DFT results

Task: estimate the HSE06 hybrid DFT result for NaCoF6 (R-3m).
Answer: computed band gap 2.73 eV

Task: estimate the r2SCAN meta-GGA result for NaSrCmWO6 (F-43m).
Answer: electron density of states mass 5.4 m_e, effective density of conduction states at 300 K 3.1e+20 per cm³, distance to the next conduction band of its spin 0.03 eV, hole mass 2.4 m_e, hole density of states mass 5.7 m_e and effective density of valence states at 300 K 3.4e+20 per cm³